Simulation summary

Task: estimate the PET-OMat-S+D3(BJ) (machine-learned potential) result for the Cs2GeI4(100) surface (I4/mmm, tetragonal) (5.8 Å thick layer).
Answer: surface energy 0.15 J/m2

Task: estimate the DFT (r2SCAN) result for the (010) surface of Pd5Sn (Cmmm) (11.4 Å film).
Answer: surface energy 1.67 J/m2

Task: estimate the DFT (PBEsol) result for the MnNi4Ge(100) surface (C2/m, monoclinic) (3.7 Å thick layer).
Answer: surface energy 2.50 J/m2

Q: What does PET-OMat-S (machine-learned potential) give for the Ta5W4Al(110) surface (P4/mmm, tetragonal) (9.2 Å thick layer)?
A: The surface energy is 2.61 J/m2.

Task: estimate the SevenNet-0 (machine-learned potential) result for the (10-10) surface of Y3RhAl3Sn2 (P-62m) (18.6 Å film).
Answer: surface energy 0.91 J/m2

Task: estimate the PET-OMat-S (machine-learned potential) result for the TiFeP(001) surface (Pnma, orthorhombic) (10.1 Å thick layer).
Answer: surface energy 2.43 J/m2

Task: estimate the SCAN+rVV10 result for the (010) surface of Sr2ScBiO6 (P21/c) (11.6 Å film) (remark: doubtful: it includes the strain energy of another functional's geometry).
Answer: surface energy 1.45 J/m2

Q: What does PET-OMat-S (machine-learned potential) give for the IrCo4(001) surface (I4/mmm, tetragonal) (8.5 Å thick layer)?
A: The surface energy is 2.62 J/m2.